Computed values

Formula & Space group & Method & Electron DOS effective mass [m0] & Electron effective density of states (Nc) at 300 K [cm^-3] & Energy difference between the first and second conduction bands [eV] & Hole effective mass [m0] & Valence-band density-of-states effective mass [m0] & Effective density of states at the valence band edge at 300 K [cm^-3] \\
\hline
Nd2SiO4Se & Pbcm & r²SCAN & 2.0 & 7.3e+19 & 0.04 & 1.0 & 6.0 & 3.7e+20 \\
orthorhombic K2CdO2 & #60 & r²SCAN & 0.42 & 6.8e+18 & 1.34 & 7.3 & 12 & 1e+21 \\